{"formula": "V4CoNi3Cu4", "sg": "P4mm", "xc": "r²SCAN", "volume per atom [Å^3/atom]": 12}
{"formula": "BaLaAuZnSi2", "sg": "P3m1", "xc": "r²SCAN", "compression modulus [GPa]": 66}
{"formula": "Ti9C4O2", "sg": "P-3c1", "xc": "r²SCAN", "crystal density [g/cm³]": 4.86, "decomposition energy ΔE_d (compound minus competing phases) [meV per atom]": 91, "atomization energy per atom [eV per atom]": 6.52, "density of states at the Fermi energy [per eV per atom]": 0.69}
{"formula": "LaReBeB3", "sg": "Pbam", "xc": "r²SCAN", "formation energy [eV per atom]": -0.4}
{"formula": "Ca4Ni3O10", "sg": "P21/c", "case": "(010) surface", "xc": "r²SCAN", "remark": "on (010), C next to Ni, H to Ni and O", "dissociative adsorption barrier of gas-phase CH4 with the functional used in this calculation [eV]": 0.47, "energy barrier for CH4 dissociation from the molecularly adsorbed state with the chosen functional [eV]": 0.65, "energy of the CH4 splitting transition state in the functional used for this attempt [eV]": 0.47}
{"formula": "PbSnP4N8", "sg": "R3m", "xc": "r2SCAN+rVV10", "modulus of rigidity [GPa]": 63, "elastic modulus [GPa]": 152}
{"formula": "BiFeO4", "sg": "Cmmm", "xc": "r2SCAN+U", "compression modulus [GPa]": 177}
{"formula": "Na2SnGeP2", "sg": "Pm", "xc": "r2SCAN+rVV10", "magnetization M [Bohr magnetons per atom]": 0.0}
{"formula": "Ti12O23(O2)", "sg": "Cm", "xc": "r²SCAN", "modulus of rigidity [GPa]": 67, "elastic modulus [GPa]": 179}
{"formula": "KBi2OS2Cl(001) surface", "sg": "P4/nmm", "xc": "r2SCAN+rVV10", "surface formation energy [J/m^2]": 0.2}
{"formula": "Al2SbAs(110) surface", "sg": "Pmn2_1", "xc": "r2SCAN+rVV10", "surface formation energy [J/m^2]": 0.7}
{"formula": "pyrochlore Er2Pt2O7", "xc": "r²SCAN", "remark": "4f moments left out", "magnetization M [Bohr magnetons per atom]": 0.0}